Simulation summary

compound, space group, case, experiment, method, result
MgHg₂CdTe₄, I4̄2m, -, -, DD-r²SCANH with spin-orbit coupling, computed band gap 0.99 eV
MnO₃Cl, Cmc2₁, -, -, HSE06+D3, computed least direct gap 3.19 eV; density 2.59 g/cm³
Zn₁₇Zr₁₇TaN₃₆, Cm, hydrogen interstitial defect (Hᵢ), -, r²SCAN, binding energy of one added H atom 2.16 eV; volume that one added H atom takes up 0.3 Å³; change of the cell's net moment with one H atom added 0.00 μB
CuZn₁₄Ga₃Al₆TaV₇N₃₂, P1, -, -, r²SCAN, Young's modulus 207 GPa
Mn₂Co₈Pt₁₀B (101̄4) surface, R3̄m, -, -, r²SCAN, surface energy 1.73 J/m²
Sc₂Co₃Si (101̄0) surface, P6₃/mmc, -, -, r²SCAN, work function 3.54 eV
ScSn₂, P6₂22, -, -, r²SCAN, bulk modulus 72 GPa
TlBa₆Ru₂Nb₃O₁₈, P3̄m1, -, -, "r²SCAN+rVV10, for its lowest face", surface energy 0.20 J/m²; work function 3.61 eV
CsAgZn₁₂Al₂, Amm2, -, -, r²SCAN+rVV10, net magnetic moment 0.00 μB per atom
GeSi₇, P6₃mc, -, -, r²SCAN, net magnetic moment 0.00 μB per atom
π-GeS, P213, -, "GeS (Pnma): cohesive energy = 715 kJ/mol, or 3.71 eV per atom (heats of formation); GeS (amorphous): density = 3.31 g/cm³ (freshly precipitated powder)", r²SCAN+rVV10, density 4.06 g/cm³; energy above competing phases 36 meV/atom; cohesive energy 3.83 eV/atom
BeV₂O₄ (1 1 1) surface, P2₁/c, -, -, r²SCAN+U, surface energy 1.57 J/m²